Calculations on the gas-phase reaction Co(CO)2(NO)(N2) → Co(CO)2(NO) + N2 with a collision-limit estimate on ωB97M-V//PBE0-D3(BJ) (remark: not checked against measurements; the functionals disagree widely; spin-contaminated; at the collision or kT/h limit) yield a log10(k∞,max/s⁻¹) at 300 °C of 13.1 and a log10(k∞,max/s⁻¹) at 400 °C of 13.1. Calculations on the gas-phase dissociative ionization e⁻ + FeCp(SiH3)(CO)2 → Fe(SiH3)(CO)2⁺ + Cp + 2 e⁻ with r²SCAN-D4//ωB97X-D3(BJ) (remark: not checked against measurements; the double hybrid and the other functionals disagree) yield a thermodynamic energy threshold E_thr at 0 K of 11.95 eV. With RPBE//r²SCAN+rVV10, we obtain for the etch step (*Ge)2(*GeH)GeF + H2O(g) → (*Ge)(*GeH)GeF(OH) + *GeH (H2O breaking the Ge-Ge back bond) on Ge(100)-(2×1), with one H on each dimer atom (1.28 nm² cell) (remark: r2SCAN+rVV10 missed its lab check on barriers) an energy barrier from the adsorbed reactants to the transition state of 1.70 eV, a ΔE‡ measured from the separated reactants of 1.64 eV and an energy barrier for the reverse reaction of 0.86 eV. Calculations on *CH2CHO → *CH2CO + *H over Ru(0001) with RPBE//rev-vdW-DF2 (remark: not checked against measurements) yield a Δ_rE for separately adsorbed species of -0.32 eV. Calculations on the product complex of the gas-phase silylation Ti(N(CH3)2)4 + SiH4 → Ti(N(CH3)2)3(SiH3) + HN(CH3)2 (singlet) with ωB97X-D3(BJ) yield a d(H–N) for the bond formed by the reaction of 1.02 Å and a Mayer bond order for the hydrogen–nitrogen bond established in the course of the reaction of 0.94. Calculations on zinc incorporated on the yttrium sublattice in YAG (Y3Al5O12) (with the pure elements as reservoirs) with rev-vdW-DF2 with HSE06 band edges (remark: not checked against measurements) yield a formation energy (E_F = E_g/2) of 6.92 eV and a stable charge state q at midgap E_F of -1 e. With RPBE//r²SCAN+rVV10, we obtain for the reaction SiH4(g) + Cl* → SiH3* + HCl(g) (exchange with a surface group; the two bonds swap partners) at a surface Ge atom next to Ge on Cl/Si(001)-(2×1) (2.36 nm² cell) (remark: not checked against measurements) a precursor-state adsorption energy before reaction (negative = bound) of 0.08 eV. Calculations on a free-standing 1.27 nm diameter [111] nanowire of Cu in Fm-3m (69 atoms per repeat, 300 K, current along the wire) with r2SCAN meta-GGA (remark: not checked against measurements) yield a ballistic conductance at E − E_F = -0.2 eV of 12.1 G₀, a ballistic conductance at E − E_F = -0.1 eV of 13.4 G₀, a ballistic conductance at E − E_F = +0.1 eV of 11.2 G₀ and a ballistic conductance at E − E_F = +0.2 eV of 10.4 G₀.